HSE06 ΔSCF on r2SCAN+rVV10 geometries predicts that a C atom (bonded to 3 H and Hf, and to Hf of the surface) of intact adsorbed HfCp2Me2 on hydroxylated monoclinic HfO2(-111), with 2.3 terminal OH and 2.3 bridging OH per nm² (coverage 0.76 per nm²) (remark: its lab check passed, but had no case like this) has a C 1s binding energy (referenced to the vacuum level of the adsorbate-free surface, calibrated to one measured line) of 288.63 eV. r2SCAN ΔSCF on r2SCAN+rVV10 geometries gives a C atom (in C5O5W; bonded to O and W, and to Cu of the surface; one of 2 alike) of the adsorbed product of the step W(CO)6 → W(CO)5* + CO* on bare Cu(111) (coverage 1.14 per nm²) (remark: its lab check passed, but had no case like this; the product may have lower forms) a C 1s binding energy (referenced to the Fermi level, calibrated to one measured line) of 285.97 eV. HSE06 ΔSCF on r2SCAN+rVV10 geometries predicts that a C atom (bonded to 2 H and 2 C; C-C 1.51 to 1.52 Å) of intact adsorbed (benzene)(1,3-cyclohexadiene)ruthenium on dehydrated amorphous SiO2 with strained, exposed Si sites and 1.4 free OH/nm² (at a coverage of 0.69/nm²) (remark: its lab check passed, but had no case like this; one small patch, and a learned potential made the glass; the surface is metastable, as it has a lower form) has a C 1s binding energy (referenced to the vacuum level of the adsorbate-free surface, calibrated to one measured line) of 291.39 eV. r2SCAN ΔSCF on r2SCAN+rVV10 geometries predicts that a C atom (in a molecule with no bond to the surface; bonded to 3 H and C; one of 3 alike) of intact adsorbed AlEt3 on Ru(0001), with a full layer of H in fcc hollows (coverage 0.99 per nm²) (remark: its lab check passed, but had no case like this) has a C 1s binding energy (referenced to the Fermi level, calibrated to one measured line) of 283.77 eV.